Task: estimate the PET-OMat-S (machine-learned potential) result for AlFe3Ta2 (P4/mmm, No. 123).
Answer: atomic volume 14 A^3/atom